{"formula": "LuAlO3", "sg": "Imma", "case": "+3% shear strain between [100] and [010]", "xc": "DFT (r2SCAN)", "mean distance to the closest neighbouring atom [Å]": 1.942, "shortest O nearest-neighbour distance [Å]": 1.868, "distance from oxygen to the furthest atom in its first coordination sphere [Å]": 1.919}